DFT results

formula, method, TS Si···H distance (bond cleavage) [Å], "rigid-slab imaginary frequency at the first-order saddle point, given as a positive number [cm^-1]", net Bader charge of the adsorbate at the transition state [e], zero-point energy contribution to the forward activation barrier [eV]
cyclo[CH(SiH)CHCHCHCH]* → cyclo[CH(Si)CHCHCHCH]* + H* on Si-terminated C54-TiSi2(111), rev-vdW-DF2, 2.11, 587, -0.54, -0.08